{"compound": "a-InGaZnO₄", "system": "Zn atom (bonded to 4 O; 2.95 Å from the defect) at interstitial H (charge +1; as a hydroxyl; nearest metals Ga at 2.4 Å, Zn at 2.5 Å, Zn at 2.7 Å, Zn at 2.8 Å and Ga at 2.9 Å)", "method": "r2SCAN meta-GGA", "remark": "such values missed their lab check; a learned potential made the glass; includes a lasting rearrangement of the glass", "quadrupole coupling C_Q of ⁶⁷Zn [MHz]": -14.5, "field-gradient asymmetry η": 0.65}